## thortveitite-type Zn2P2O7
PBE results
heat of formation: -1.94 eV/atom
experiment: Zn2P2O7 (C2/c): formation enthalpy = -600 kcal/mol (single crystal, 298.15 K)